Calculated properties

rutile germania (P42/mnm, tetragonal), Si–vacancy complex (Si(Ge)–Vac(Ge)), charge -3, spin 1/2, about C1 symmetry, nucleus: Ge with 6 O at 1.88 to 1.93 Å, 3.16 Å from the atom with the most spin by HSE06 (remark: the isotropic part lacks core polarization) -> principal ⁷³Ge hyperfine value (smallest in size) 1.87 MHz, principal ⁷³Ge hyperfine value (middle in size) 2.10 MHz, principal ⁷³Ge hyperfine value (largest in size) 2.21 MHz
wurtzite GaN (P63mc), Ge on Ga's site next to interstitial N, charge +1, spin 1/2, about C1 symmetry, nucleus: Ge with 4 N at 1.80 to 1.88 Å, part of the defect, 2.66 Å from the atom with the most spin by HSE06 (remark: the isotropic part lacks core polarization) -> principal ⁷³Ge hyperfine value (smallest in size) -19.0 MHz, principal ⁷³Ge hyperfine value (middle in size) -19.6 MHz, principal ⁷³Ge hyperfine value (largest in size) -27.3 MHz
zinc-blende Si0.5Ge0.5, substitutional Zn impurity at the Si site (Zn(Si)), an ordered alloy, charge -1, spin 1/2, about Cs symmetry, nucleus: Ge with 4 Si at 2.40 to 2.41 Å, 3.89 Å from the atom with the most spin by HSE06 (remark: probably depends on the cell's size; the isotropic part lacks core polarization) -> principal ⁷³Ge hyperfine value (smallest in size) -1.65 MHz, principal ⁷³Ge hyperfine value (middle in size) -1.78 MHz, principal ⁷³Ge hyperfine value (largest in size) -7.71 MHz